DFT results

[r2SCAN+rVV10] hydroxylated (101) face of α-cristobalite SiO2 with 4.9 OH nm⁻² present as single silanols, gain peak (mostly the antisymmetric N-C stretch of CH3 bonded to N; the higher in wavenumber of 2 such) in the infrared difference spectrum (after less before, reacting groups only, field normal to the surface, 20 cm-1 line width) of the step Hf-O-H* + SiH(NMe2)3 → Hf-O-SiH(NMe2)2* + HNMe2 (earlier: HfCl4 binds at O-H and loses Cl as HCl, then H2O replaces the grafted group's Cl with OH, releasing HCl (three times)), A_cell = 1.6 nm² (remark: not checked against measurements; the product may have lower forms): height-matched single-line IR intensity gained per simulation cell = 62 km/mol
[r2SCAN+rVV10] otherwise H-terminated Ge(110), gain peak (mostly the antisymmetric deformation of CH3 bonded to Si) in the infrared difference spectrum (after less before, reacting groups only, field normal to the surface, 20 cm-1 line width) of the step SiH3CH3(g) → SiH2CH3* + H* (at two bonded surface atoms (bare Ge and bare Ge)), A_cell = 1.4 nm² (remark: not checked against measurements; the product may have lower forms): height-matched single-line IR intensity gained per simulation cell = 1.1 km/mol